[PBE] Ga3Al2Sb5 (space group R3m), +4.5% biaxial strain in the (0001) plane: a-axis lattice constant = 4.599 angstrom, lattice parameter c = 52.76 angstrom, theoretical density = 4.495 g cm⁻³, mean nearest-neighbor separation = 2.703 angstrom, d_min(Al–first shell) = 2.700 angstrom, maximum distance from Al to its first-shell neighbors = 2.778 angstrom